First-principles data

- MoO2Br2* dissociation to MoO2Br* + Br* on NH/Mo(110) with 7.1 NH species/nm², slab area 1.12 × 10⁻¹⁴ cm² per cell: RPBE//rev-vdW-DF2 (remark: the layer has a lower arrangement that the search missed; the layer rearranges into a higher form than its reference, and a lower one may exist; the search may have missed a lower arrangement of the layer) apparent activation barrier, referenced to the gas-phase reactant -1.65 eV, transition-state destabilisation relative to the clean surface, both energies referenced to the gas (positive = less stable) 1.42 eV